{"compound": "tetragonal ordered Rb₀.₈K₀.₂F", "space_group": "I4/mmm", "method": "SevenNet-l3i5+D3(BJ) (machine-learned potential)", "atomic volume [Å3/atom]": 22.0}
{"compound": "orthorhombic zinc orthovanadate", "space_group": "Cmce", "system": "point defect Sn_V, 1 out of 4", "method": "optB88-vdW", "remark": "doubtful: the moment doesn't fit the electron count, so bands are partly filled on this k-mesh", "total magnetic moment per cell [μ_B]": 0.829, "largest on-site spin moment [μ_B]": 0.152}
{"compound": "tetragonal germanium monotelluride", "space_group": "P4/m", "system": "(001) face, d_slab = 9.9 Å", "method": "HISS", "ionization potential [eV]": 5.59}
{"compound": "rhombohedral Ti₂Al₄C₅", "space_group": "R3̄m", "system": "neutral point defect V_Ti, 33 atoms per supercell", "method": "r2SCAN", "DOS near EF (about ±0.4 eV) [states/eV per atom]": 0.316}
{"compound": "cubic AgLuCs₂Cl₆", "space_group": "Fm3̄m", "system": "neutral point defect Ag_Cs, 40 atoms per supercell", "method": "HSE06", "calculated maximum gap around the Fermi energy [eV]": 4.809, "calculated highest occupied to lowest unoccupied eigenvalue gap [eV]": 4.809}
{"compound": "triclinic Pd₄TiHf₂As₄", "space_group": "P1", "system": "point defect Lu_Hf (15-fold site), 1 out of 6", "method": "optB86b-vdW", "calculated highest occupied to lowest unoccupied eigenvalue gap [eV]": 0.000}
{"compound": "trigonal BiRhBaO₆", "space_group": "P312", "system": "(112̄0) face, d_slab = 10.8 Å", "method": "PBEsol", "electron affinity [eV]": 5.86}
{"compound": "K2ScBiTe4", "space_group": "P2/m", "system": "As substituting for Te (next to 2 Bi, 3 K and 1 Sc), 1 in 16", "method": "r2SCAN", "lattice constant a [angstrom]": 7.734, "unit-cell parameter b [angstrom]": 4.382, "unit-cell parameter c [angstrom]": 8.542, "⟨dNN⟩ (dopant site, 6-fold coordination) [angstrom]": 3.137, "volumetric strain based on volume per atom [%]": -1.121}
{"compound": "V3Mo2", "space_group": "R-3m", "system": "(11-20) surface, 4.2 Å film", "method": "r2SCAN", "E_surf [J m⁻²]": 2.89}
{"compound": "tetragonal AlPt₂TiSr", "space_group": "I4̄m2", "system": "neutral point defect Al_Ti, 25 atoms per supercell", "method": "v2-sregTM", "DOS near EF (about ±0.4 eV) [states/eV per atom]": 0.761}
{"compound": "monoclinic ordered Hf₀.₅Zr₂.₅PAs", "space_group": "Cm", "method": "MS0", "DOS near EF (about ±0.4 eV) [states/eV per atom]": 0.573}
{"compound": "orthorhombic CuSc₃", "space_group": "Pnma", "system": "(010) face, d_slab = 4.3 Å", "method": "vdW-DF-cx", "calculated bandgap [eV]": 0.00}
{"compound": "post-perovskite CoNaF₃", "system": "(110) face, d_slab = 11.4 Å", "method": "r2SCAN+rVV10", "electron affinity [eV]": 3.62}
{"compound": "cubic Rh₃Pu", "space_group": "Pm3̄m", "system": "neutral point defect V_Pu, plutonium-rich, 32 atoms/cell", "method": "LDA", "remark": "doubtful: the cells may be in different spin or electronic states, so their differences needn't come from the stated change", "energy of formation [eV]": -2.41}
{"compound": "monoclinic Ti₃Cu₂O₈", "space_group": "C2/m", "system": "neutral point defect Liᵢ, 26 atoms per supercell", "method": "PBEsol", "remark": "not the ground state", "total magnetic moment per cell [μ_B]": 3, "largest on-site spin moment [μ_B]": 0.476}
{"compound": "orthorhombic W₃Ta₂C₅", "space_group": "Amm2", "system": "neutral point defect V_W (site 2 of 2), 30-atom host supercell, chemical potentials taken from the elemental phases", "method": "r2SCAN+D3(BJ)", "remark": "doubtful: it includes the strain energy of another functional's geometry", "energy of formation [eV]": 5.36}
{"compound": "BaZnBiSb", "space_group": "I4/mmm", "system": "(100) surface, 6.8 Å film", "method": "HSE06", "DOS near EF (about ±0.2 eV) [states/eV per atom]": 0.387}
{"compound": "orthorhombic VTi₃C₃", "space_group": "Cmcm", "method": "PET-MAD-S 1.6 (machine-learned potential)", "atomic volume [Å3/atom]": 11.1}
{"compound": "Ti3Cu", "space_group": "Pm-3n", "system": "neutral Cu vacancy, 32-atom cell", "method": "r2SCAN", "DOS near EF (about ±0.4 eV) [states/eV per atom]": 1.173}
{"compound": "A15 CoV₃", "system": "point defect As_V, 1 out of 24", "method": "r2SCAN", "DOS near EF (about ±0.4 eV) [states/eV per atom]": 0.924}
{"compound": "monoclinic ScLu₃Ge₄", "space_group": "Cm", "method": "PBEsol", "longitudinal acoustic velocity (polycrystalline average) [km s⁻¹]": 4.429, "transverse sound velocity vt of the polycrystalline aggregate [km s⁻¹]": 2.612, "elastic-constant Debye temperature TD [K]": 317.6}
{"compound": "orthorhombic InCa₃N₃", "space_group": "Cmcm", "system": "(001) face, d_slab = 12.5 Å", "method": "PBEsol", "calculated bandgap [eV]": 0.32}
{"compound": "orthorhombic ZnTeMoO₆", "space_group": "P2₁2₁2", "method": "HSE06+D3", "calculated bandgap [eV]": 4.26}
{"compound": "monoclinic PbGe₃Se₆", "space_group": "Pm", "method": "rev-vdW-DF2", "E_f [eV atom⁻¹]": -0.20}
{"compound": "SrCaMg4Ag8", "space_group": "P4/mmm", "method": "PBEsol", "DOS near EF (about ±0.4 eV) [states/eV per atom]": 0.367, "formation energy referenced to the I4/mmm phases of CaMg₂Ag₄ and SrMg₂Ag₄ [meV atom⁻¹]": 1.537}
{"compound": "Ba2HfSe4", "space_group": "P21/m", "method": "MACE-MPA-0+D3(BJ) (machine-learned potential)", "atomic volume [Å3/atom]": 32.8}
{"compound": "CaPt2AlGe", "space_group": "P4/nmm", "system": "(100) surface, 8.2 Å film", "method": "LDA", "WF [eV]": 4.13}
{"compound": "rhombohedral ordered Sn₀.₂₅Ge₀.₇₅Se₀.₇₅Te₀.₂₅", "space_group": "R3m", "system": "point defect Ga_Sn, 1 out of 4", "method": "r2SCAN", "calculated maximum gap around the Fermi energy [eV]": 0.268, "calculated highest occupied to lowest unoccupied eigenvalue gap [eV]": 0.000}
{"compound": "VHfS₂Se₂", "system": "neutral point defect Vac_Se in a sheet, 36-atom host supercell, chemical potentials taken from the elemental phases", "method": "r2SCAN", "energy of formation [eV]": 0.24}
{"compound": "trigonal barium metatantalate", "space_group": "P3̄1m", "system": "(112̄0) face, d_slab = 5.3 Å", "lab value": "bulk BaTa2O6 (orthorhombic): band gap = 4.1 eV", "method": "PBEsol", "calculated bandgap [eV]": 4.31}
{"compound": "hexagonal TaTi₅", "space_group": "P6̄2m", "system": "(101̄0) face, d_slab = 17.4 Å", "method": "r2SCAN", "DOS near EF (about ±0.2 eV) [states/eV per atom]": 1.235}
{"compound": "hexagonal CrLa₃BeS₇", "space_group": "P6₃", "system": "neutral point defect V_S (site 3 of 3), 24-atom host supercell, chemical potentials taken from the elemental phases", "method": "r2SCAN+rVV10", "remark": "not the ground state", "energy of formation [eV]": 3.10}